amorphous HfO2 with 6.7 OH per nm², reaction [C2F3O2]* + HfCp(NMe2)3 → NMe2* + [C2F3O2]Hf(C5H5)(NMe2)2* (HfCp(NMe2)3 = (cyclopentadienyl)tris(dimethylamido)hafnium) at a full inhibitor layer of CF3COOH (bound by CF3COOH + OH* → C2O2F3* + H2O; 4.2 per nm²), 1.19 nm² cell | r²SCAN+rVV10 (remark: an unconfirmed saddle; one patch of a glass that a learned potential made) | shorter of the two Hf-O distances involved in the reaction at the transition state 2.57 Å | max of the two reacting Hf-O distances at the TS 2.69 Å | shorter of the two N-Hf distances involved in the reaction at the transition state 2.37 Å | max of the two reacting N-Hf distances at the TS 2.37 Å
amorphous SiO₂ with 4.1 OH/nm², reaction [C2H3O2]* + Hf(NO3)4 → NO3* + [C2H3O2]Hf(NO3)3 at a full inhibitor layer of acetic acid (bound by AcOH + OH* → C2H3O2* + H2O; 3.4 per nm²), less one molecule per cell,, in-plane cell area 1.45 nm² | r²SCAN+rVV10 (remark: one patch of a glass that a learned potential made; the slab has a lower form) | r_TS(Hf–O), shortest of 3 reacting contacts 2.36 Å | d(Hf–O)_TS, longest of 3 reacting pairs 2.54 Å | shorter of the two O-Si distances involved in the reaction at the transition state 1.85 Å | max of the two reacting O-Si distances at the TS 2.14 Å
clean Ru(0001), reaction [C6H15O3Si]* + Hf(NMe2)4 → NMe2* + [C6H15O3Si]Hf(NMe2)3* (Hf(NMe2)4 = tetrakis(dimethylamido)hafnium) at a full inhibitor layer of trimethoxy(propyl)silane (bound by Si(nPr)(OMe)3 → SiC6H15O3* + ½ H2; 1.9 per nm²), in-plane cell area 1.57 nm² | r²SCAN+rVV10 (remark: an unconfirmed saddle) | reacting Hf···O separation at the transition state 2.25 Å | reacting Hf···N separation at the transition state 3.13 Å | reacting N···Ru separation at the transition state 2.26 Å
amorphous Si3N4 with 4.3 NH2 and 4.3 NH per nm², reaction [C4H7O2]* + Hf(NMe2)4 → NMe2* + [C4H7O2]Hf(NMe2)3 (Hf(NMe2)4 = tetrakis(dimethylamido)hafnium) at a full inhibitor layer of butanoic acid (bound by nPrCOOH + NH2* → C4H7O2* + NH3; 4.3 per nm²), less one molecule per cell,, 1.16 nm² cell | r²SCAN+rVV10 (remark: one patch of a glass that a learned potential made; the slab has a lower form) | reacting Hf···O separation at the transition state 3.53 Å | reacting N···Si separation at the transition state 2.79 Å | reacting Hf···N separation at the transition state 2.38 Å | reacting O···Si separation at the transition state 1.81 Å